Computed values

With r2SCAN+U, we obtain for tetragonal Ba3WO6 (I4_1/a) (temperature: 200) a maximum directional κL at 200 K from the r2SCAN+U phonon Boltzmann transport equation of 1.00 W/m-K, a r2SCAN+U BTE mean phonon thermal conductivity at 200 K neglecting phonon-isotope scattering of 0.96 W/m-K, a 4-phonon to total scattering rate ratio τ_4ph⁻¹/τ_tot⁻¹ for heat-carrying modes (phonon BTE, r2SCAN+U, 200 K) of 10.9 %, a Λ50 (r2SCAN+U phonon BTE, 200 K) of 18.4 nm, a BTE-calculated LTC along the a axis at 200 K using r2SCAN+U of 1.00 W/m-K and a b-axis lattice thermal conductivity κl at T = 200 K from Boltzmann transport theory at the r²SCAN+U level of 1.00 W/m-K.